Simulation summary

Formula, Space group, Case, Functional, Remark, Result, lab value
La3ScO6(0001) surface, #148, -, r2SCAN+rVV10, perhaps lowered by a distortion, surface energy 1.19 J/m2, -
MgBeSi2As4, #82, -, HSE06, -, computed least direct gap 1.78 eV; density 3.82 g/cm³; energy above competing phases 49 meV/atom, -
Au, Fm-3m, (211) surface, r²SCAN, -, surface energy 0.99 J/m2, "Au (fcc, Fm-3m): mean surface energy = 1.4 J/m²"
Na5Ge2, R-3m, -, r2SCAN+rVV10, -, shear modulus 13 GPa; Young's modulus 32 GPa, -
Hf3Si2, P4/mbm, (100) surface, r²SCAN, -, surface energy 2.32 J/m2, -
NbMo7, #123, -, "phonons alone in r2SCAN, at 300 K", -, "mean free path of electrons at 300 K in r2SCAN, with any correction for spin-orbit coupling 15.5 nm; phonon-limited resistivity at 300 K in r2SCAN, with any correction for spin-orbit coupling 6.79 μΩ cm", -
KNi4P2, Cmmm, -, r²SCAN, -, density 5.06 g/cm³; energy above competing phases 96 meV/atom; cohesive energy 4.15 eV/atom; states at Fermi level 0.77 per eV per atom, -
Ta2NbWS8, #44, -, "r2SCAN, from the optical spectrum", -, plasma energy of the free electrons 2.50 eV, -
Zn8Te7S, F-43m, -, r2SCAN+rVV10, -, volume 27.0 Å³/atom, -
Zr2CuSb3, #115, -, r2SCAN+rVV10, -, width of the hyperbolic range of photon energy 0.05 eV; chroma C* 2; lightness L* 71; redness a* 2; yellowness b* 0.0; least plasma energy over polarisations 1.84 eV, -
tin monoselenide, #62, -, HSE06+D3, -, formation energy -0.51 eV/atom, "formation enthalpy = -88.6 kJ/mol, or -0.459 eV/atom"
Pd3Ag4, #166, spin-orbit: if heavy, "phonons alone in r2SCAN, at 300 K", -, "phonon-limited resistivity at 300 K 3.09 μΩ cm; mean free path of electrons at 300 K in r2SCAN, with any correction for spin-orbit coupling 43.0 nm", -